Q: What does r2SCAN meta-GGA give for Ti3TaGe2C2 [P3m1]?
A: The reflectivity (450 nm) is 47 %, the reflectivity (550 nm) is 45 %, the reflectivity (633 nm) is 49 % and the reflectivity (650 nm) is 50 %.

Q: What does r2SCAN meta-GGA give for CsPbInF6 [Imma, No. 74]?
A: The hole eff. mass (b direction) is 0.91 m0 and the m*h,a is 29 m0.

Task: estimate the r²SCAN shifted to the HSE06 gap result for NaAcNbN3 [C2/c, No. 15].
Answer: refractive index at 589 nm nearly normal to the bc plane 2.71, refractive index along the b axis at 589 nm 3.04 and n at 589 nm along the indicatrix axis 7° from the crystallographic c axis 3.19

Q: What does r2SCAN meta-GGA give for LaYAu4 [C2/m, No. 12]?
A: The Au 5d electron count per atom (filled states) is 9.6 and the EF-referenced center of mass of the occupied Au 5d partial DOS is -4.81 eV.

Q: What does r²SCAN+rVV10 give for AgBi2 [C2/m]?
A: The first-neighbor distance r(Ag–Bi) is 2.98 angstrom.

Task: estimate the r2SCAN meta-GGA result for Sc3Bi [I4/mmm, No. 139].
Answer: first-neighbor distance r(Sc–Bi) 3.10 angstrom and nearest-neighbour spacing d(Sc–Sc) 3.10 angstrom

Task: estimate the r2SCAN meta-GGA result for AgCu2InF8 [I-4, No. 82].
Answer: hole effective mass mh* in the (001) plane 7.1 m0

Q: What does r2SCAN meta-GGA give for Na5H7Se4O18 [P-1, No. 2]?
A: The H 1s electron count per atom (filled states) is 0.4, the occupied H 1s band centre relative to the VBM is -6.47 eV, the Se 4p electron count per atom (filled states) is 1.4, the occupied Se 4p band centre relative to the VBM is -5.11 eV, the O 2p electron count per atom (filled states) is 4.9 and the occupied O 2p band centre relative to the VBM is -2.16 eV.

Q: What does r2SCAN meta-GGA give for LaCu2Ge2 [I4/mmm, No. 139]?
A: The average QTAIM atomic volume of La is 21.5 Å3, the average QTAIM atomic volume of Cu is 14.6 Å3 and the average QTAIM atomic volume of Ge is 19.9 Å3.

Task: estimate the r2SCAN meta-GGA result for YbAu2In4 [P21/m, No. 11].
Answer: N(EF) 0.39 per eV per atom

Q: What does r²SCAN+rVV10 give for FrFeS2 [C2/c, No. 15]?
A: The net spin moment is 0.00 Bohr magnetons per atom.

Task: estimate the r2SCAN meta-GGA result for TiIrCuSn [F-43m].
Answer: Ti 3d electron count per atom (filled states) 2.9, occupied Ti 3d band centre relative to the VBM -2.18 eV, Ir 5d electron count per atom (filled states) 8.2, occupied Ir 5d band centre relative to the VBM -3.19 eV, Cu 3d electron count per atom (filled states) 9.8 and occupied Cu 3d band centre relative to the VBM -3.30 eV